Simulation summary

r2SCAN+rVV10 predicts that C16H13N3O4 [No. 2] has an electron occupation of the 2p subshell per nitrogen atom of 3.1 and a DOS-weighted average of E − E_VBM over occupied N 2p states of -5.54 eV.

r²SCAN gives LaPd4Si2 [No. 136] an electron occupation of the 3p subshell per silicon atom of 2.8 and a silicon 3p band centre (filled states only, Fermi level at zero) of -3.62 eV.

r2SCAN+U predicts that K4NpO2(SO4)2Cl [No. 13] has an electron occupation of the 3p subshell per sulfur atom of 1.2, a DOS-weighted average of E − E_VBM over occupied S 3p states of -7.16 eV, an electron occupation of the 3p subshell per chlorine atom of 5.8, a DOS-weighted average of E − E_VBM over occupied Cl 3p states of -1.68 eV, an electron occupation of the 2p subshell per oxygen atom of 4.8 and a DOS-weighted average of E − E_VBM over occupied O 2p states of -3.69 eV.

r2SCAN+rVV10 predicts that Y6RhAs2 [No. 189] has an electron occupation of the 4p subshell per arsenic atom of 3.9 and an arsenic 4p band centre (filled states only, Fermi level at zero) of -3.39 eV.

r2SCAN+rVV10 gives C7H6MnN4O2 [No. 14] an electron occupation of the 2p subshell per nitrogen atom of 3.5, a DOS-weighted average of E − E_VBM over occupied N 2p states of -6.21 eV, an electron occupation of the 1s subshell per hydrogen atom of 0.6 and a DOS-weighted average of E − E_VBM over occupied H 1s states of -7.07 eV.

r²SCAN predicts that ordered CoGa0.5Al0.5 [No. 123] has an electron occupation of the 3p subshell per aluminum atom of 2.3 and an aluminum 3p band centre (filled states only, Fermi level at zero) of -4.69 eV.

r²SCAN predicts that ordered K0.5Na0.5BaBO3 [No. 12] has an electron occupation of the 2p subshell per oxygen atom of 5.1 and a DOS-weighted average of E − E_VBM over occupied O 2p states of -2.20 eV.

r²SCAN gives ScPdSn [P-62m] an electron occupation of the 5p subshell per tin atom of 3.2 and a tin 5p band centre (filled states only, Fermi level at zero) of -2.80 eV.

r²SCAN predicts that Sc3RhZn8 [No. 160] has an electron occupation of the 3d subshell per scandium atom of 2.2, a scandium 3d band centre (filled states only, Fermi level at zero) of -1.72 eV, an electron occupation of the 4d subshell per rhodium atom of 8.6, a rhodium 4d band centre (filled states only, Fermi level at zero) of -2.26 eV, an electron occupation of the 3d subshell per zinc atom of 10 and a zinc 3d band centre (filled states only, Fermi level at zero) of -7.65 eV.

r2SCAN+rVV10 gives Fr2KGdCl6 [No. 225] an electron occupation of the 3p subshell per potassium atom of 6.0, a DOS-weighted average of E − E_VBM over occupied K 3p states of -10.58 eV, an electron occupation of the 5d subshell per gadolinium atom of 1.7, an electron occupation of the 4f subshell per gadolinium atom of 7.1, a DOS-weighted average of E − E_VBM over occupied Gd 4f states of -2.51 eV and an electron occupation of the 3p subshell per chlorine atom of 5.6.

r2SCAN+rVV10 gives LiZnIn2Br5 [No. 36] an electron occupation of the 3d subshell per zinc atom of 10, a DOS-weighted average of E − E_VBM over occupied Zn 3d states of -7.40 eV, an electron occupation of the 5s subshell per indium atom of 1.9, a DOS-weighted average of E − E_VBM over occupied In 5s states of -2.80 eV, an electron occupation of the 5p subshell per indium atom of 0.9 and an electron occupation of the 4p subshell per bromine atom of 5.5.

r²SCAN predicts that ZnBeS2 [No. 160] has an electron occupation of the 3d subshell per zinc atom of 10, a DOS-weighted average of E − E_VBM over occupied Zn 3d states of -6.29 eV, an electron occupation of the 3p subshell per sulfur atom of 4.9 and a DOS-weighted average of E − E_VBM over occupied S 3p states of -2.91 eV.